Task: estimate the r²SCAN+D4 result for CdBe₄S₂Se₃ in Imm2.
Answer: mean electronic relative permittivity 5.620 and long-wavelength refractive index (mean over directions) 2.371

Q: What does HSE06 give for MgZnSi₂Sb₃P in P1?
A: The energy of mixing from MgZnSi2P4 and MgZnSi2Sb4 in the I-4 structure is 26.14 meV/atom and the hole mass (harmonic mean over directions) is 0.200 m_e.

Q: What does PBEsol+DMFT give for MgMn₃SeSTe₂ in Pm (at the lattice parameters of MgCd₃SeSTe₂)?
A: The largest lasting moment of a d shell in the paramagnet is 4.847 μB and the largest instantaneous moment of a d shell is 4.863 μB.

Task: estimate the HSEsol result for MoRu₂Ni in P-6m2.
Answer: elastic constant C13 208.9 GPa, elastic constant C33 517.6 GPa, elastic constant C44 111.0 GPa, Poisson's ratio (Hill average) 0.321, longitudinal speed of sound in a polycrystal 6.383 km/s and transverse speed of sound in a polycrystal 3.275 km/s

Q: What does r²SCAN+D3(BJ) give for CdSe in P3₂21 (at the lattice parameters of HgSe)?
A: The highest zone-centre vibration of the computed cell is 189.4 cm⁻¹.

Q: What does HSE06 give for RbLiCaTe₂ in I-4m2?
A: The theoretical smallest direct gap is 3.413 eV.

Q: What does r2SCAN give for LaSeCl in Pnma?
A: The static permittivity is 18.5.

Q: What does r2SCAN give for Bi₄As₂TeSe₃ in Cm (remark: doubtful: the gap is so narrow that the bands may be inverted)?
A: The hole mass (harmonic mean over directions) is 0.300 m_e.

Q: What does OFR2 give for OsRuAs4 in P2/m?
A: The energy of formation is -0.36 eV/atom.

Q: What does evGW0@r²SCAN give for Mg₂SSe in R-3m?
A: The theoretical smallest direct gap is 4.469 eV.

Q: What does PET-MAD-S 1.6 (machine-learned potential) give for Cs₂AuBr in Fm-3m?
A: The energy of formation is -1.23 eV/atom.

Q: What does AM05 give for PtAlGe in F-43m?
A: The volume is 17.3 Å³/atom.

Q: What does PBEsol give for CdB₂PbO₆ in R-3 (remark: without LO-TO splitting)?
A: The top optical phonon is 1205 cm-1.

Task: estimate the PET-OMat-S (machine-learned potential) result for Sr₂Mg₂Au₂Si₃Ge in C2.
Answer: bulk modulus 65 GPa

Q: What does GW (G0W0@HSE06) give for Tl₃VO₄ in Imm2?
A: The theoretical smallest direct gap is 4.247 eV.

Q: What does PBEsol give for NbCuAl in P63/mmc?
A: The energy of formation is -0.18 eV/atom.